First-principles data

According to DFT (r2SCAN), Sn₂AsSe [R-3m] has a calculated band gap of 0.00 eV.